First-principles data

Task: estimate the DFT (LDA) result for ordered ZnS0.6Se0.4(11-20) surface (R3m) (5.7 Å film).
Answer: surface energy per unit area 0.6 J/m2

Task: estimate the MACE-MPA-0+D3(BJ) (machine-learned potential) result for thortveitite-type lutetium disilicate(110) surface (15.9 Å film).
Answer: surface energy per unit area 1.3 J/m2

Q: What does WC give for Al2GeSiO7(010) surface (Cm) (7.8 Å film) (remark: doubtful: it includes the strain energy of another functional's geometry)?
A: The surface energy per unit area is 1.6 J/m2.

Q: What does r2SCAN+D3(BJ)-ATM give for ZrTa2C3(100) surface (P2_1/m) (16.6 Å film) (remark: doubtful: it includes the strain energy of another functional's geometry)?
A: The surface energy per unit area is 3.6 J/m2.